r²SCAN+rVV10 predicts that rhombohedral BiPt₄Te₈ [R-3m] has an ε_2^inter(0.5 eV) of 58, an ε_2^inter(0.75 eV) of 38, an ε_2^inter(1 eV) of 22, an ε_2^inter(1.25 eV) of 21, an ε_2^inter(1.5 eV) of 25 and an ε_2^inter(2 eV) of 20.

DFT (r2SCAN) predicts that rhombohedral Zr₄O [R-3] has an ε_2^inter(3 eV) of 16 and an ε_2^inter(5 eV) of 7.8.

DFT (r2SCAN) gives cubic TiCoIrGa [F-43m] an ε_2^inter(3 eV) of 28 and an ε_2^inter(5 eV) of 12.

DFT (r2SCAN) gives orthorhombic Ag₂BiO₃ [Pnna] an ε_2^inter(0.5 eV) of 13, an ε_2^inter(0.75 eV) of 8.3, an ε_2^inter(1 eV) of 8.4, an ε_2^inter(1.25 eV) of 6.1, an ε_2^inter(1.5 eV) of 4.2 and an ε_2^inter(2 eV) of 3.5.

DFT (r2SCAN) gives Mg3Pd7P2 [Cmmm] an ε_2^inter(3 eV) of 11 and an ε_2^inter(5 eV) of 3.9.

DFT (r2SCAN) predicts that cubic Na₃CeF₈ [Pm-3m] has an ε_2^inter(0.5 eV) of 3.1, an ε_2^inter(0.75 eV) of 0.24, an ε_2^inter(1 eV) of 0.34, an ε_2^inter(1.25 eV) of 0.48, an ε_2^inter(1.5 eV) of 0.04 and an ε_2^inter(2 eV) of 0.07.

DFT (r2SCAN) predicts that hexagonal LaPdIn [P-62m] has an ε_2^inter(3 eV) of 12 and an ε_2^inter(5 eV) of 7.3.

DFT (r2SCAN) predicts that HfPt2Cu [I4/mmm] has an ε_2^inter(3 eV) of 19 and an ε_2^inter(5 eV) of 11.